Computed values

formula & functional & remark & result & measured \\
\hline
film of cubic PdCu$_3$(100) on orthorhombic FeP$_2$(101) & r2SCAN+rVV10 with HSE06 band edges & this method failed a lab check: a barrier's change between two metals on one substrate & electron barrier 0.88 eV; hole barrier 0.73 eV & - \\
film of Ni on β-Ga$_2$O$_3$(001) & r2SCAN with HSE06 band edges & this method failed its lab check & electron barrier 1.00 eV; hole barrier 3.19 eV & Ni on Ga2O3 (β): Schottky barrier for electrons 1.07 eV (film, (-201) face, 298 K, Ni/Au contact on epitaxial layer, ideality factor 1.3, current-voltage) \\
film of SrVO$_3$ on 6H-SiC(0001) & r2SCAN with HSE06 band edges & this method failed its lab check & electron barrier -0.60 eV; hole barrier 3.51 eV & - \\
film of hexagonal Zr(0001) on antifluorite Li$_2$O(111) & r2SCAN+rVV10 with HSE06 band edges & this method failed a lab check: a barrier's change between two metals on one substrate & electron barrier 2.35 eV; hole barrier 4.32 eV & - \\
GaN–amorphous Ta$_{0.7}$Zn$_{0.3}$O$_{1.49}$N$_{0.37}$ interface & r2SCAN with hybrid band edges & a learned potential made the glass; this method failed a lab check: barrier for electrons & electron barrier 0.963 eV & - \\
Rh(111) on LiYF4(112) (scheelite structure) & r2SCAN+rVV10 with HSE06 band edges & - & electron barrier 4.56 eV & - \\
single-layer HfSe$_2$ supported on Pd(111) & r2SCAN+rVV10 with HSE06 band edges & this method failed a lab check: a barrier's change between two contacts, against spectra & electron barrier 0.402 eV; hole barrier 0.734 eV & - \\
film of fcc Ag(111) on orthorhombic Sr$_2$Sn(100) & r2SCAN+rVV10 with HSE06 band edges & this method failed a lab check: a barrier's change between two metals on one substrate & electron barrier 0.21 eV; hole barrier 0.32 eV & - \\
TiN(001)/In$_{0.5}$Ga$_{0.5}$As(001) interface & r²SCAN & an idealized interface; this method failed its lab check on Si and Ge & electron barrier -0.29 eV; hole barrier 0.58 eV & - \\
LiNbO$_3$(11$\bar{2}$0) covered by Pt$_3$Sn(111) & r2SCAN+rVV10 with HSE06 band edges & - & electron barrier 1.09 eV & - \\
film of cubic TaN(100) on orthorhombic PtGeSe(010) & r2SCAN+rVV10 with HSE06 band edges & this method failed a lab check: a barrier's change between two metals on one substrate & electron barrier 0.44 eV; hole barrier 0.46 eV & - \\
single-layer MoS$_2$ supported on Nb(100) & r2SCAN+rVV10 with HSE06 band edges & the sheet didn't stay whole; this method failed a lab check: a barrier's change between two contacts, against spectra & electron barrier 0.826 eV; hole barrier 1.252 eV & - \\
single-layer WSe$_2$–amorphous GaLaO$_3$ interface & r2SCAN with hybrid band edges & a learned potential made the glass; this method failed its lab check & electron barrier 1.962 eV; hole barrier 1.552 eV & - \\
ZrNi2Ga on c-BN(001) & r2SCAN with HSE06 band edges & this method failed its lab check & electron barrier 2.86 eV; hole barrier 2.92 eV & - \\
I4/mmm MoSi2(001) on I4/mmm Ca4Sb2O(001) & r2SCAN+rVV10 with HSE06 band edges & this method failed a lab check: a barrier's change between two metals on one substrate & electron barrier 0.56 eV; hole barrier 0.81 eV & - \\
YF$_3$(001) covered by Fe(110) & r2SCAN+rVV10 with HSE06 band edges & - & electron barrier 3.73 eV & - \\
film of CaGe on ZnSe(001) & r2SCAN with HSE06 band edges & this method failed its lab check & electron barrier 0.35 eV; hole barrier 1.94 eV & - \\
baddeleyite-structured ZrO$_2$(001) covered by Al(111) & r2SCAN+rVV10 with HSE06 band edges & - & electron barrier 0.87 eV & Al on ZrO2: Schottky barrier for electrons 1.6 eV (film, internal photoemission) \\
4H-SiC–amorphous AlNdO$_3$ interface & r2SCAN with hybrid band edges & a learned potential made the glass; this method failed a lab check: barrier for electrons; 4f levels left out & electron barrier 0.824 eV & - \\
film of trigonal Sb$_2$Te(0001) on orthorhombic RuP$_2$(010) & r2SCAN+rVV10 with HSE06 band edges & this method failed a lab check: a barrier's change between two metals on one substrate & electron barrier -0.03 eV; hole barrier 1.08 eV & - \\
film of Zr$_2$Si on ZnO(10$\bar{1}$0) & r2SCAN with HSE06 band edges & this method failed its lab check & electron barrier -0.40 eV; hole barrier 2.90 eV & - \\
film of HfAl$_3$ on Ge(110) & r2SCAN with HSE06 band edges & this method failed its lab check & electron barrier 0.43 eV; hole barrier 0.22 eV & - \\
Zr-terminated CaZrO$_3$(010) covered by Pd(111) & r2SCAN+rVV10 with HSE06 band edges & - & electron barrier 2.97 eV & - \\
single-layer SnSe$_2$ supported on Al(110) & r2SCAN+rVV10 with HSE06 band edges & the sheet didn't stay whole; this method failed a lab check: a barrier's change between two contacts, against spectra & electron barrier 0.707 eV; hole barrier 0.728 eV & - \\